We ran DFT-HSE06 on nitrogen incorporated in place of oxygen in the amorphous InGaZnO$_{4}$ network (at an O site with original In–O bond lengths of 2.05, 2.06 and 2.12 Å, E$_{F}$ at the CBM, referenced to ½N$_{2}$ and ½O$_{2}$) (remark: a learned potential made the glass; not checked against measurements, and a related check on crystals missed; a single hole may be bound too weakly; one site in one model) and found that its formation energy of the defect in the 0 charge state is 4.63 eV. We ran RPBE//rev-vdW-DF2 on CH3C(CH2)CH2 adsorbed on Ru(10-15) (remark: the same calculation in rev-vdW-DF2 missed its lab check) and found that its E$_{f}$ (vs. CH$_{4}$(g), H$_{2}$(g)) is 2.99 eV. We ran rev-vdW-DF2 on MoI* on Mo(321) (remark: this method missed its lab check; some starts fell apart, so it may be short-lived) and found that its energy of formation from Mo(s), HI(g) and H$_{2}$(g) is -2.23 eV.